Computed values

InGaZnO4 in a low-density amorphous state at 5.24 g/cm³, O atom (bonded to 2 In and 1 Ga; 2.73 Å from the defect) at an O vacancy holding two H (charge 0; as two H on metals; the missing O was bonded to 1 In, 1 Ga and 1 Zn; nearest metals Ga at 1.7 Å, Zn at 1.8 Å, In at 2.7 Å, Zn at 2.8 Å and In at 3.5 Å) by LAK on r2SCAN geometries (remark: such values missed their lab check; a learned potential made the glass) => ¹⁷O quadrupole coupling constant (C_Q) 4.24 MHz
silicon-rich hydrogenated amorphous silicon nitride (SiN:H) with 13% H (modelled as Si52N56H16), reaction Si-H + HF → Si-F + H2 of one molecule with one Si-H bond, at one 1.47 Å bond picked for a low transition state, with the attacked Si bonded to 1 H and 3 N, and the leaving H to 1 Si by r2SCAN on r2SCAN+rVV10 geometries (remark: barely checked against measurements; the glass is a bond-switching model; probably about 0.2 eV too low, to judge by coupled cluster on molecules; the highest of 2 saddles; the H passes by way of another atom) => energy of the transition state with respect to the separated reactants (free molecule and glass) 1.13 eV, energy barrier relative to the most stable pre-reaction complex at the bond 0.09 eV
Ca-substituted polar orthorhombic Hf0.5Zr0.5O2 with Ca on 6.25% of cation sites and 3.12% of the O sites vacant to compensate it, ε_biax = 0%, (111) film, one Hf15Zr15Ca2O62 SQS, monodomain, axes: 1 long, 3 along P (P = 0 in fluorite) by LDA (remark: not checked against measurements) => elastic constant C44 82 GPa, elastic constant C55 78 GPa, elastic constant C66 110 GPa
yttrium–cesium neutral-atom pair in isolation, unrestricted formalism, lowest electronic state obtained by scalar-relativistic r2SCAN => ⟨S**2⟩ at r = 1.4 Å 6.01, ⟨S**2⟩ at r = 1.5 Å 1.01, ⟨S**2⟩ at r = 1.6 Å 1.01, ⟨S**2⟩ at r = 1.8 Å 2.20, ⟨S**2⟩ at r = 2 Å 2.05, ⟨S**2⟩ at r = 2.2 Å 2.04
cobalt monosilicide in P213, free-standing [111] nanowire (d = 0.98 nm), modeled as a periodic Co27Si27 cell of 54 atoms by RPBE on rescaled r2SCAN geometries (remark: partly reconstructed from the ideal cut) => g(EF), electronic density of states per atom at the Fermi level 0.523 states/(eV atom)
bare W(110) versus AlN(0001), with NH2 on three in four of the top Al atoms and NH3 on the rest, initial uptake of tetrakis(dimethylamido)hafnium after the inhibitor acetylacetone (enol) (100 Pa; a full layer wherever it stays), precursor at 10 Pa by transition-state theory on rev-vdW-DF2//r2SCAN+rVV10 (no better than guessing on published processes) (remark: this method missed its lab check on sticking probabilities; first steps on ideal surfaces, not a film's selectivity; this approach missed its lab check on selectivity; uptake on W(110) may be too high) => base-10 logarithm of the uptake rate on W(110) relative to AlN at 150 °C -12.3, base-10 logarithm of the uptake rate on W(110) relative to AlN at 250 °C -10.4, base-10 logarithm of the uptake rate on W(110) relative to AlN at 350 °C -9.1
loss of one N atom from adsorbed CH3C(N)(O)N to the Cu(111) surface, leaving CH3C(O)N* and N* by rev-vdW-DF2 (remark: not checked against measurements) => reaction energy for separately adsorbed reactants and products -1.16 eV
2H-MoS2 in P63/mmc, Al on Mo's site by r2SCAN+rVV10 with HSE06 band edges (remark: the carriers may be the host's own; such peaks were too low in GaN; this method missed its lab check on levels) => emission maximum assuming radiative electron capture by a center of charge 0 1.01 eV
c-indium sesquioxide, vanadium substituting for In, on In bonded to 6 O at 2.19 Å on average, magnetization 1 μB per cell at charge +1 and 2 μB per cell at charge 0 by HISS (remark: the host also self-traps holes; such values missed their lab check) => vertical luminescence energy for valence-band hole capture, initial defect charge 0 1.18 eV
tetragonal (P42/nmc) ZrO2:Fe with Fe at a cation-site fraction of 18.8% and compensating V_O at an O-site fraction of 4.69%, fully relaxed, single Zr26Fe6O61 SQS by PBEsol (remark: the same calculation in r2SCAN+rVV10 missed its lab check; the tetragonal cell is distorted, and is tetragonal only on average) => orientationally averaged static dielectric constant, clamped cell 39.8, minimum principal static dielectric constant (clamped, constant strain) 26.9, intermediate principal clamped static permittivity ε^S 36.9, largest principal static dielectric constant at fixed strain 55.6
fluorosilicate glass (SiOF) with 7% F (modelled as Si36F8O68), reaction Si-O + H2O → Si-OH + H-O of one molecule with one Si-O bond, mean over 3 typical bonds by r2SCAN+rVV10 (remark: barely checked against measurements; the glass is a bond-switching model; probably about 0.2 eV too low, to judge by coupled cluster on molecules) => energy of the transition state with respect to the separated reactants (free molecule and glass) 1.28 eV, energy barrier relative to the most stable pre-reaction complex at the bond 1.52 eV
reaction Mo((CH3)3CN)* → Mo(CH3C(CH2)(CH3)N)* + H* on Mo/Si-terminated tetragonal MoSi2(110) by rev-vdW-DF2 (remark: this method puts whole depositions too far uphill) => reaction energy for separately adsorbed reactants and products 0.18 eV
Σ17 (410)[001] symmetric tilt grain boundary in bcc Ta by LAK + Landauer transport (remark: the same calculation in r2SCAN missed its lab check) => RA 0.677 fΩ m², R̄ 53.2 %, Landauer conductance per unit area 0.7863 ×10¹⁵ S/m²
polar o-phase (Pca21) ZrO2 (001) film with 6 layers of metal ions and vacuum on both sides, Ge-doped in the outermost cation plane of the positive polar face, 1 Zr replaced per 1×2 cell of 53 Å², 2 OH⁻ per cell added to that face and 2 H⁺ to the negative face, polar axis c by r2SCAN on r2SCAN+rVV10 geometries (remark: not checked against measurements) => reaction energy for Ge doping that consumes rutile GeO2 and yields monoclinic ZrO2 -0.389 eV per Ge
F–Si(100)(2×1) with one Si–F bond per dimer atom, C atom (in C7H5CoO2; bonded to O and Co) of reacted CoCp(CO)2 (inserted into a surface Si-Si bond), adsorbate coverage of 0.85 per nm² by HSE06 ΔSCF on r2SCAN+rVV10 geometries (remark: not checked against measurements; other products may be lower; less sure, as electrons probably drifted into a level that the hole pulls down) => core-level C 1s binding-energy shift (relative to C bonded to O and Co in gaseous CoCp(CO)2) -0.37 eV
bare m-HfO2(-111) surface, one impact of a neutral 25 eV Ar atom, incident along the normal, aimed at a point 0.1 Å from the highest Hf atom, on a line that passes 1.69 Å from O at the top and 0.10 Å from Hf 0.9 Å below the top, slab at 0 K, at the moment of the greatest force on the projectile by r2SCAN molecular dynamics (remark: one trajectory, not a mean) => F_projectile 73.2 eV/Å, projectile distance to the closest hafnium atom 1.57 Å, vertical distance of the projectile below the host's top atom (negative above it) -0.60 Å, kinetic energy of the projectile 0.38 eV